Computed values

When the reaction Ir(EtCp)(cod)* → Ir(cyclo[CCH2CH2CHCHCH2CH2CH])(EtCp)* + H* on Ir(111) precovered with 5.6 CO per nm² (1.61 nm² cell, cod: 1,5-cyclooctadiene) is calculated with rev-vdW-DF2 (remark: this method missed its lab check on clean surfaces' barriers; the barrier may be too high, as the path starts above the reactants' lowest state; any barrier to entering the layer is left out), the ETS relative to the gas-phase reactant is -0.32 eV.
When the formation of HCO* and H* from HCHO* on the Rh(111) slab with EtCp preadsorbed at a surface density of 1.9 nm⁻² (supercell area of 1.57 nm²) is calculated with r²SCAN+rVV10//rev-vdW-DF2 (remark: the same calculation in rev-vdW-DF2 missed its lab check on clean surfaces' barriers; any barrier to entering the layer is left out; the slab's lower magnetic state isn't used), the ETS relative to the gas-phase reactant is -1.21 eV.
When bond cleavage in (CH3)2NNH2* to yield CH3N(CH2)NH2* and H* on Ru(0001) with an acetylacetonate adlayer of 2.5 ligands nm⁻² (1.59 nm² cell, acac: acetylacetonate) is calculated with optB88-vdW//rev-vdW-DF2 (remark: the same calculation in rev-vdW-DF2 missed its lab check on clean surfaces' barriers; any barrier to entering the layer is left out), the ETS relative to the gas-phase reactant is -0.76 eV.
We ran optB88-vdW//rev-vdW-DF2 on SiH4* scission to SiH3* + H* on Si-terminated IrSi (011) (axis convention b < a < c) precovered by 5.7 F nm⁻² (supercell area of 1.57 nm²) (remark: the same calculation in rev-vdW-DF2 missed its lab check on clean surfaces' barriers; the layer has a lower arrangement that the search missed; the saddle has no imaginary mode on a rigid slab; the surface itself rearranges; the layer rearranges into a lower form than its reference) and found that its ETS relative to the gas-phase reactant is -1.08 eV.
When the reaction Ni(dmap)2* → Ni(dmap)* + dmap* on Al/Ni-terminated NiAl(110) precovered with 1.8 CH3CH(CH2)CH3 per nm² (1.64 nm² cell, dmap: 1-dimethylamino-2-propoxide) is calculated with r²SCAN+rVV10//rev-vdW-DF2 (remark: the same calculation in rev-vdW-DF2 missed its lab check on clean surfaces' barriers; the path may rise further; any barrier to entering the layer is left out; only an estimate, as no saddle converged; DFT didn't follow the whole path), the ETS relative to the gas-phase reactant is -2.20 eV.
We ran rev-vdW-DF2 on the reaction Ni(dmap)2* → Ni(dmap)* + dmap* on Ni/Si-terminated NiSi(111) precovered with 3.9 I per nm² (1.54 nm² cell, dmap: 1-dimethylamino-2-propoxide) (remark: this method missed its lab check on clean surfaces' barriers; any barrier to entering the layer is left out) and found that its ETS relative to the gas-phase reactant is -3.43 eV.
When the reaction Ti(N(CH3)2)2Cl2* → Ti(N(CH3)2)Cl2* + N(CH3)2* on Si-terminated C54-TiSi2(111) precovered with 5.1 I per nm² (1.36 nm² cell) is calculated with RPBE//rev-vdW-DF2 (remark: the surface itself rearranges; any barrier to entering the layer is left out; only an estimate, as no saddle converged), the ETS relative to the gas-phase reactant is 2.37 eV.
When the elementary step MoO2I2* → MoO2I* + I* on O-covered Mo(321) with 10.8 preadsorbed O atoms per nm² (supercell area of 1.11 nm²) is calculated with optB88-vdW//rev-vdW-DF2 (remark: the same calculation in rev-vdW-DF2 missed its lab check on clean surfaces' barriers; the layer rearranges into a higher form than its reference, and a lower one may exist), the ETS relative to the gas-phase reactant is -3.11 eV and the change in apparent activation energy relative to the clean surface, both measured from the gas phase is 3.59 eV.